Computed values

compound, space group, system, functional, first-shell Cd bond distance (max.) [Å], dilatation ΔV/V [%]
CdPb4Te5, C2/m, P = 6 GPa, hybrid DFT (HSE06), 3.005, -10.20